Simulation summary

formula & functional & shortest bond from adsorbate Si to surface Si [Å] & minimum adsorbate–surface Si–Sc distance [Å] & longest C–H bond in the adsorbed species [Å] & C–Si bond length in the adsorbate [Å] \\
\hline
SiCH3 adsorbed on Sc/Si-terminated ScSi(010) (axes c < a < b) & rev-vdW-DF2 & 2.30 & 2.84 & 1.12 & 1.98 \\